| Formula | Symmetry | Method | Result |
|---|---|---|---|
| CdGeO3 | C2/c | Boltzmann equation in r²SCAN | Wigner coherence term as a fraction of the total lattice thermal conductivity at 300 K (r2SCAN, Boltzmann transport) 10.00 %; lattice thermal conductivity anisotropy ratio κ_max/κ_min at 300 K (BTE, r2SCAN) 1.52; 300 K lattice thermal conductivity (LTC) in the lowest-κ direction from r2SCAN Boltzmann transport calculations 3.03 W/(m K); mean relative phonon linewidth at 300 K (BTE, r2SCAN) 2.30 %; lattice thermal conductivity (κ_xx + κ_yy + κ_zz)/3 at 300 K (r2SCAN, BTE) 3.61 W/(m K) |
| Pb7Cd | Fm-3m | r²SCAN | density 10.74 g/cm^3; energy relative to the most stable decomposition products 27 meV/atom; E_coh per atom 2.57 eV per atom; total density of states (TDOS) at E_F 0.40 per eV per atom |